## ScZn₃InO₆ (R3m)
PET-MAD-S 1.6+D3(BJ) (machine-learned potential) results
elastic constant C44: 44.88 GPa
Poisson's ratio (Hill average): 0.356
longitudinal speed of sound in a polycrystal: 6.312 km/s
transverse speed of sound in a polycrystal: 2.987 km/s
elastic Debye temperature: 432.7 K

## Zn₅STe₄ (R3m)
Stillinger-Weber (force field) results
elastic constant C44: 23.16 GPa
Poisson's ratio (Hill average): 0.329
longitudinal speed of sound in a polycrystal: 4.394 km/s
transverse speed of sound in a polycrystal: 2.218 km/s
elastic Debye temperature: 248.2 K

## CdHg₄Se₂Te₃ (R3m)
MACE-MPA-0 (machine-learned potential) results
elastic constant C44: 11.44 GPa
Poisson's ratio (Hill average): 0.338
longitudinal speed of sound in a polycrystal: 2.807 km/s
transverse speed of sound in a polycrystal: 1.389 km/s
elastic Debye temperature: 142.5 K

## Au₄Zn (I4/mmm)
PET-OMat-S (machine-learned potential) results
elastic constant C44: 31.56 GPa
Poisson's ratio (Hill average): 0.449
longitudinal speed of sound in a polycrystal: 2.947 km/s
transverse speed of sound in a polycrystal: 0.896 km/s
elastic Debye temperature: 117.7 K

## CsZnAs (P4/nmm)
PET-OMAD-S (machine-learned potential) results
elastic constant C44: 23.22 GPa
Poisson's ratio (Hill average): 0.192
longitudinal speed of sound in a polycrystal: 3.079 km/s
transverse speed of sound in a polycrystal: 1.902 km/s
elastic Debye temperature: 207.3 K

## Cs₂KAlH₆ (Fm3̄m)
DFT-LDA results
elastic constant C44: 18.60 GPa
Poisson's ratio (Hill average): 0.213
longitudinal speed of sound in a polycrystal: 3.911 km/s
transverse speed of sound in a polycrystal: 2.363 km/s
elastic Debye temperature: 310.9 K

## K3H2Cl (P-3m1)
SevenNet-0 (machine-learned potential) results
elastic constant C44: 10.79 GPa
Poisson's ratio (Hill average): 0.251
longitudinal speed of sound in a polycrystal: 4.172 km/s
transverse speed of sound in a polycrystal: 2.406 km/s
elastic Debye temperature: 266.6 K

## Zr₂Ru (P3̄m1)
PET-MAD-S 1.6 (machine-learned potential) results
elastic constant C44: 64.13 GPa
Poisson's ratio (Hill average): 0.336
longitudinal speed of sound in a polycrystal: 4.745 km/s
transverse speed of sound in a polycrystal: 2.357 km/s
elastic Debye temperature: 295.9 K

## Ti₄IrAg (P4/mmm)
MACE-MPA-0 (machine-learned potential) results
elastic constant C44: 90.25 GPa
Poisson's ratio (Hill average): 0.320
longitudinal speed of sound in a polycrystal: 5.213 km/s
transverse speed of sound in a polycrystal: 2.684 km/s
elastic Debye temperature: 352.5 K

## CaScTaIr₂ (I4̄m2)
PET-MAD-S 1.6 (machine-learned potential) results
elastic constant C44: 17.46 GPa
Poisson's ratio (Hill average): 0.376
longitudinal speed of sound in a polycrystal: 3.925 km/s
transverse speed of sound in a polycrystal: 1.749 km/s
elastic Debye temperature: 213.1 K

## CaAsS3 (R-3)
PET-OMAD-S+D3(BJ) (machine-learned potential) results
elastic constant C44: 14.92 GPa
highest zone-centre vibration of the computed cell: 422.9 cm⁻¹
Poisson's ratio (Hill average): 0.260

## RbCs₂NbO₄ (I4̄2m)
SevenNet-0 (machine-learned potential) results
elastic constant C44: 5.40 GPa
Poisson's ratio (Hill average): 0.371
longitudinal speed of sound in a polycrystal: 2.897 km/s
transverse speed of sound in a polycrystal: 1.313 km/s
elastic Debye temperature: 145.9 K

## KNaPH (P3m1)
MACE-MPA-0 (machine-learned potential) results
elastic constant C44: 5.37 GPa
Poisson's ratio (Hill average): 0.302
longitudinal speed of sound in a polycrystal: 4.352 km/s
transverse speed of sound in a polycrystal: 2.317 km/s
elastic Debye temperature: 271.4 K

## Al5N2PAs2 (R3m)
PET-OMat-S (machine-learned potential) results
elastic constant C44: 34.23 GPa
Poisson's ratio (Hill average): 0.317
Vickers hardness (empirical estimate): 5.604 GPa
longitudinal speed of sound in a polycrystal: 6.475 km/s
transverse speed of sound in a polycrystal: 3.354 km/s
elastic Debye temperature: 432.2 K

## Sr₂Zn (I4/mmm)
DFT (PBEsol) results
elastic constant C44: 13.99 GPa
Drude plasma energy (mean over directions): 3.823 eV
Drude plasma energy (in the basal plane): 3.860 eV
Drude plasma energy (along c): 3.748 eV
resistivity times mean free path, ρλ (mean over directions): 18.97 10⁻¹⁶ Ω m²
resistivity times mean free path, ρλ (in the basal plane): 17.79 10⁻¹⁶ Ω m²

## YZn₃InO₆ (R3m)
SevenNet-l3i5+D3(BJ) (machine-learned potential) results
elastic constant C44: 37.14 GPa
Poisson's ratio (Hill average): 0.351
longitudinal speed of sound in a polycrystal: 5.621 km/s
transverse speed of sound in a polycrystal: 2.690 km/s
elastic Debye temperature: 377.6 K

## Ba₃La₄S₉ (R3)
SevenNet-l3i5 (machine-learned potential) results
elastic constant C44: 16.40 GPa
Poisson's ratio (Hill average): 0.353
longitudinal speed of sound in a polycrystal: 4.064 km/s
transverse speed of sound in a polycrystal: 1.939 km/s
elastic Debye temperature: 203.4 K

## Mg₂CuAlSe₄ (I4̄2m)
PET-OMAD-S (machine-learned potential) results
elastic constant C44: 24.17 GPa
Poisson's ratio (Hill average): 0.345
longitudinal speed of sound in a polycrystal: 4.513 km/s
transverse speed of sound in a polycrystal: 2.197 km/s
elastic Debye temperature: 256.1 K

## Hg₂AgAlS₄ (I4̄2m)
PET-OMAD-S (machine-learned potential) results
elastic constant C44: 23.15 GPa
Poisson's ratio (Hill average): 0.374
longitudinal speed of sound in a polycrystal: 3.809 km/s
transverse speed of sound in a polycrystal: 1.707 km/s
elastic Debye temperature: 201.9 K

## Ta₃Mo₂ (R3̄m)
EAM (force field) results
elastic constant C44: 79.61 GPa
Poisson's ratio (Hill average): 0.321
longitudinal speed of sound in a polycrystal: 4.804 km/s
transverse speed of sound in a polycrystal: 2.468 km/s
elastic Debye temperature: 319.9 K

## Ru₄PdSi₅ (P4/mmm)
PET-MAD-S 1.6 (machine-learned potential) results
elastic constant C44: 76.26 GPa
Poisson's ratio (Hill average): 0.328
longitudinal speed of sound in a polycrystal: 6.097 km/s
transverse speed of sound in a polycrystal: 3.087 km/s
elastic Debye temperature: 441.5 K

## ZnSiN2 (R-3m)
PET-OMat-S (machine-learned potential) results
elastic constant C44: 24.28 GPa
Poisson's ratio (Hill average): 0.342
longitudinal speed of sound in a polycrystal: 7.530 km/s
transverse speed of sound in a polycrystal: 3.694 km/s
elastic Debye temperature: 598.4 K

## BaCaF2 (R-3m)
SOGGA results
elastic constant C44: 19.71 GPa
Poisson's ratio (Hill average): 0.310
longitudinal speed of sound in a polycrystal: 4.316 km/s
transverse speed of sound in a polycrystal: 2.263 km/s
elastic Debye temperature: 256.3 K

## Ag₈Ga (I4/mmm)
GFN1-xTB (tight binding) results
elastic constant C44: 27.30 GPa
Poisson's ratio (Hill average): 0.417
longitudinal speed of sound in a polycrystal: 3.624 km/s
transverse speed of sound in a polycrystal: 1.370 km/s
elastic Debye temperature: 174.5 K

## Ti₃Mo₄ (R3m)
MACE-MPA-0 (machine-learned potential) results
elastic constant C44: 71.22 GPa
Poisson's ratio (Hill average): 0.356
longitudinal speed of sound in a polycrystal: 5.777 km/s
transverse speed of sound in a polycrystal: 2.729 km/s
elastic Debye temperature: 363.3 K

## MgCd₂CoO₄ (R3m)
PET-OMat-S (machine-learned potential) results
remark: not the ground state
elastic constant C44: 18.96 GPa
Poisson's ratio (Hill average): 0.387
longitudinal speed of sound in a polycrystal: 5.047 km/s
transverse speed of sound in a polycrystal: 2.170 km/s
elastic Debye temperature: 298.9 K

## CdTiTeO₆ (P312)
SevenNet-0 (machine-learned potential) results
elastic constant C44: 25.39 GPa
Poisson's ratio (Hill average): 0.337
longitudinal speed of sound in a polycrystal: 5.325 km/s
transverse speed of sound in a polycrystal: 2.639 km/s
elastic Debye temperature: 376.4 K

## TaTiZnGa (I-4m2)
PET-MAD-S 1.6 (machine-learned potential) results
elastic constant C44: 127.9 GPa
Poisson's ratio (Hill average): 0.268
longitudinal speed of sound in a polycrystal: 4.810 km/s
transverse speed of sound in a polycrystal: 2.708 km/s
elastic Debye temperature: 359.4 K

## Be₂Cd₂S₃Se (P3m1)
PET-OMat-S (machine-learned potential) results
elastic constant C44: 24.78 GPa
Poisson's ratio (Hill average): 0.316
longitudinal speed of sound in a polycrystal: 4.728 km/s
transverse speed of sound in a polycrystal: 2.454 km/s
elastic Debye temperature: 297.9 K

## In₂Al₃Sb₄As (R3m)
PET-OMAD-S (machine-learned potential) results
elastic constant C44: 21.65 GPa
Poisson's ratio (Hill average): 0.281
Vickers hardness (empirical estimate): 3.786 GPa
longitudinal speed of sound in a polycrystal: 4.121 km/s
transverse speed of sound in a polycrystal: 2.276 km/s
elastic Debye temperature: 243.2 K

## In4Ga2N5As (P3m1)
PET-OMat-S (machine-learned potential) results
elastic constant C44: 34.76 GPa
Poisson's ratio (Hill average): 0.335
Vickers hardness (empirical estimate): 5.720 GPa
longitudinal speed of sound in a polycrystal: 4.916 km/s
transverse speed of sound in a polycrystal: 2.447 km/s
elastic Debye temperature: 322.7 K

## ScRuRh₂B (P4/mmm)
MACE-MPA-0 (machine-learned potential) results
elastic constant C44: 79.15 GPa
Poisson's ratio (Hill average): 0.312
longitudinal speed of sound in a polycrystal: 6.000 km/s
transverse speed of sound in a polycrystal: 3.139 km/s
elastic Debye temperature: 434.5 K